Calculations on a surface Hf atom (bonded to 6 O; 0.9 Å below the adsorbate-free surface's top heavy atom) beside intact adsorbed BCl3 on bare monoclinic HfO2(001) (coverage 0.95 per nm²) with PBEsol ΔSCF on r2SCAN+rVV10 geometries (remark: its lab check passed, but had no case like this; the surface is metastable, as it has a lower form; its calibration, in a metal, may not carry over; at best metastable, as a reacted form is lower; a bond of the surface opens; less sure for a transition metal in a compound) yield a BE(Hf 4f7/2) relative to E_vac of the surface prior to adsorption (single-line experimental calibration) of 21.74 eV. Calculations on an O atom (bonded to 1 In and 2 Zn; 3.70 Å from the defect) at interstitial H (charge +1; as a hydroxyl; nearest metals Zn at 2.3 Å, Zn at 2.4 Å, Zn at 2.5 Å, Zn at 2.5 Å and Zn at 2.8 Å) in amorphous InZnO_x (In/Zn = 1/5) with LAK on r2SCAN geometries (remark: such values missed their lab check; a learned potential made the glass) yield a ¹⁷O QCC (C_Q) of 3.12 MHz. Calculations on HfNBr3(ads) → HfBr3(ads) + N(ads) on HfN(100) (Hf/N termination) with harmonic transition-state theory on r2SCAN+rVV10//rev-vdW-DF2 (remark: the same calculation in rev-vdW-DF2 missed its lab check on barriers; no saddle, and the path may rise further) yield a log₁₀ of the forward rate constant kf (s⁻¹) at 200 °C of -20.2, a log₁₀ of the forward rate constant kf (s⁻¹) at 300 °C of -14.5, a log₁₀ of the forward rate constant kf (s⁻¹) at 400 °C of -10.5 and a log10(k_rev/s⁻¹) at 300 °C, per site at unit coverages of 9.9. Calculations on C_Al–Mg_Al in alpha-Al2O3 [R-3c] (charge +1, spin 1/2, about C1 symmetry, nucleus: Al with 6 O at 1.86 to 1.96 Å, 1.91 Å from the atom with the most spin) with PBEsol on HSE06 geometries yield a ²⁷Al nuclear quadrupole coupling constant (NQCC) of 2.18 MHz and a spin-up minus spin-down electron count in the atom's Voronoi cell of -0.004 electrons. With r2SCAN+rVV10, we obtain for (Sr, Hf)-codoped w-GaN with Sr on 8.33% and Hf on 8.33% of cation sites (stress-free, one quasi-random Ga40Sr4Hf4N48 cell, lowest unconstrained path found for polarization reversal in 48 formula units) (remark: not checked against measurements) an activation barrier for ferroelectric switching of 87.9 meV per formula unit. Calculations on an H on metal at interstitial H (charge -1) in amorphous InZnO_x (In/Zn = 1/1) with HSE06 on r2SCAN geometries (remark: such values missed their lab check, which had only other elements; a learned potential made the glass; some sites may ionize in a larger cell; some sites aren't minima in HSE06; some sites include a lasting rearrangement of the glass; most sites probably have a lower form) yield a ²H quadrupole coupling constant magnitude C_Q averaged over the 9 sites where the ²H bonds to 1 In and 1 Zn of 0.069 MHz, a ²H quadrupole coupling constant magnitude C_Q averaged over the 3 sites where the ²H bonds to 1 In and 2 Zn of 0.052 MHz and a size of the quadrupole coupling C_Q of ²H, mean over the 5 sites where it's bonded to 2 Zn of 0.054 MHz. With r2SCAN+rVV10 with PBEsol's Born charges and ε∞, we obtain for a perovskite SrTiO3/BaTiO3 (111) superlattice (3 and 1 cation planes in turn, stress-free, space group Cm, pseudocubic axes a ≤ b ≤ c, single domain at 0 K and fixed strain) (remark: this method missed its lab check; functionals disagree over twofold along one direction; the cell is polar, so this may be a frozen ferroelectric's response; omits the quantum motion that keeps real SrTiO3 non-polar) a static dielectric constant along a of 220 and a static relative permittivity along the b axis of 220. Calculations on a free-standing 0.52 nm thick (010) film of PdSi [Pnma] (3 atomic layers, 300 K, current along [001]) with PBEsol on rescaled r2SCAN geometries (remark: not checked against measurements) yield a G_ball/W of 3.56 G₀/nm, a ballistic conductance per unit area of 0.536 ×10¹⁵ S/m², a ballistic conductance per area normalized to the bulk value of 1.16 and a σ/σ_bulk (same constant τ) of 0.786.